DFT results

Within hybrid DFT (HSE06), the (001) surface of HfNTi (C2/m, #12) (film 9.7 angstroms in thickness) is found to have a work function of 3.85 eV.

Within hybrid DFT (HSE06), the (100) surface of Pd8Au (I4/mmm) (4.1 Å film) is found to have a work function of 4.52 eV.

A neutral Mg vacancy in BaMgAg (P4/nmm) (24-atom cell, from the pure elements) was studied in DFT (LDA) (remark: doubtful: it includes the strain energy of another functional's geometry), where its defect formation enthalpy ΔHf equals 1.59 eV.

Within hybrid DFT (HSE06), the (100) surface of AlB2PAs2 (Imm2) (5.3 Å film) is found to have a calculated lowest direct bandgap of 0.559 eV.

The (110) surface of Au2CuSc3 (P4/mmm, #123) (film 7.0 angstroms in thickness) was studied in DFT (r2SCAN), where its work function equals 3.61 eV.

Within DFT (r2SCAN), a neutral Cu-on-P antisite in K3Cu3P2 (R-3m) (32-atom cell) is found to have a calculated largest energy gap near the Fermi level of 0.726 eV and a calculated ε(lowest unoccupied) − ε(highest occupied) of 0.726 eV.

Within r2SCAN+SOC, the (110) surface of NaCl-type ruthenium monohydride (film 5.6 angstroms in thickness) is found to have a work function of 4.43 eV.

Br6Mn2Pb (C2/m, #12) was studied in r2SCAN+D3(BJ), where its average interlayer spacing equals 6.338 Å.

The (110) surface of ordered Hg0.5Zn0.5S (Pmn21, #31) (film 10.6 angstroms in thickness) was studied in DFT (PBEsol), where its E_surf equals 0.57 J/m^2.

The (10-10) surface of YAgSn (P63mc) (12.1 Å film) was studied in DFT (PBEsol), where its calculated energy gap equals 0.00 eV.

The point defect P_S in 2H-tantalum disulfide (P63/mmc, #194) (1/16 substitution) was studied in optB88-vdW (remark: doubtful: the cells may differ in a second way, such as a distortion that only some of them made, so their differences needn't come from the stated change), where its DOS within ~0.4 eV of EF equals 0.612 states/eV per atom.

The point defect Al_In (site 3 of 3) in In3N7Sc4 (Imm2, #44) (1/6 substitution) was studied in hybrid DFT (HSE06), where its calculated largest energy gap near the Fermi level equals 2.224 eV and its calculated ε(lowest unoccupied) − ε(highest occupied) equals 2.224 eV.

Within DFT (LDA), Pt4Ag (C2/m) (remark: doubtful: it includes the strain energy of another functional's geometry) is found to have an E_f of 0.04 eV/atom.

Within MACE-MPA-0 (machine-learned potential), the neutral point defect V_Mg (11-fold site) in Au4Mg6Sr (P-6m2, #187) (33-atom cell, chemical potentials of the pure elements) is found to have a defect formation enthalpy ΔHf of 1.39 eV.

Rh2PdAl3 (P4/mmm) was studied in DFT (PBEsol), where its DOS within ~0.4 eV of EF equals 0.332 states/eV per atom.

Within DFT (PBEsol), the (10-10) surface of MgNi2Si2Y (P-3m1, #164) (film 10.5 angstroms in thickness) is found to have a work function of 4.74 eV.